DFT results

r2SCAN with independent particles and HSE06's gap, at long wavelengths gives Sn5Hg6Cs5F29 (No. 10) a long-wave birefringence by independent particles of 0.309 and a long-wave refractive index by independent particles of 1.71.
r2SCAN+rVV10 with independent particles and G0W0's gap, at long wavelengths gives ZrSn (F-43m) a long-wave birefringence by independent particles of 0.000 and a long-wave refractive index by independent particles of 4.42.